{"formula": "MgCdSSe", "sg": "R3m", "xc": "DFT (PBEsol)", "cell volume per atom [Å^3/atom]": 25.4}
{"formula": "Ag2H", "sg": "P-3m1", "xc": "r2SCAN meta-GGA", "cell volume per atom [Å^3/atom]": 12.6}
{"formula": "Ca2SnPBr3", "sg": "P4/mmm", "xc": "rev-vdW-DF2", "cell volume per atom [Å^3/atom]": 29.1}
{"formula": "Hg5Se2Te3", "sg": "C2", "case": "under biaxial strain of +1.5% in the (001) plane", "xc": "DFT (PBE)", "cell volume per atom [Å^3/atom]": 34.8}
{"formula": "PdNiGeSi", "sg": "Pm", "xc": "DFT (PBEsol)", "cell volume per atom [Å^3/atom]": 13.9}
{"formula": "CuAu-ordered Ga2PAs", "sg": "P-4m2", "xc": "DFT (PBEsol)", "cell volume per atom [Å^3/atom]": 21.3}
{"formula": "NbCo", "sg": "Pm-3m", "xc": "DFT-LDA", "remark": "doubtful", "cell volume per atom [Å^3/atom]": 13.4}
{"formula": "KH2PO3Te", "sg": "Cm", "xc": "SevenNet-l3i5+D3(BJ) (machine-learned potential)", "cell volume per atom [Å^3/atom]": 16.2}
{"formula": "In8P3As5", "sg": "Pm", "case": "under biaxial strain of +1% in the (001) plane", "xc": "PET-OMat-S+D3(BJ) (machine-learned potential)", "cell volume per atom [Å^3/atom]": 27.8}
{"formula": "BaSrTi2O6", "sg": "P4mm", "xc": "CHGNet 0.3.0 (machine-learned potential)", "cell volume per atom [Å^3/atom]": 12.9}
{"formula": "TlGaBi2", "sg": "P4/mmm", "case": "+0.8% uniaxial deformation along [100]", "xc": "LAK", "cell volume per atom [Å^3/atom]": 33.4}
{"formula": "GeSi3", "sg": "C2", "xc": "DFT (PBE)", "cell volume per atom [Å^3/atom]": 19.2}